Simulation summary

## Sc4AlN5 (C2/m), (100) surface, 13.5 Å film
r²SCAN results
work function: 3.25 eV

## Fe2P-type Pt2Ge, (10-10) surface, 11.7 Å thick layer
GGA-PBE results
work function: 5.06 eV

## MoW4 (R-3m), vanadium substituting for Mo, sublattice concentration 1/7
r²SCAN results
density of states within about 0.4 eV of the Fermi level: 0.450 states/eV per atom

## ScIn2N3 (Cmc21)
GGA-PBE results
lattice constant a: 3.570 Å
lattice constant b: 18.43 Å
lattice constant c: 5.661 Å

## beta-indium(II) selenide
PET-OMAD-S+D3(BJ) (machine-learned potential) results
volume: 27.5 Å³ per atom

## VTiSi4 (P21/m), W substituting for vanadium, sublattice concentration 1/4
r²SCAN results
substitution energy: 1.20 eV

## AuAg (R-3m), (11-20) surface, 5.8 Å film
GGA-PBE results
work function: 4.46 eV

## NiCoB2 (P21/m), (001) surface, 5.3 Å thick layer
GGA-PBEsol results
mean distance to the nearest neighbour: 1.891 Å
distance between the film's outermost nuclei: 4.111 Å
shortest distance between two atoms: 1.789 Å